First-principles data

- vacuum-separated HfO$_{2}$ (001) slab containing 6 cation layers and constructed from the monoclinic structure (space group P21/c), 2×1 cell, bare, doped with 1 Be for Hf and 1 O vacancy per 53 Å² cell, dopants in the second cation layer: r2SCAN on r2SCAN+rVV10 geometries (remark: not checked against measurements) solution energy per Be, taking up wurtzite BeO and giving off monoclinic HfO$_{2}$ 1.834 eV per Be, change in E$_{vac}$(dopant side) − E$_{vac}$(far side) due to doping 0.49 eV